BaCrF<sub>4</sub> (I4/mcm, tetragonal); r2SCAN+U; absolute value of the nuclear quadrupole coupling constant of chromium: 8.15 MHz; highest-frequency Cr NQR line: 4.12 MHz; EFG V<sub>zz</sub> (F): 5.54 ×10²¹ V/m²; F quadrupolar asymmetry parameter η<sub>Q</sub>: 0.35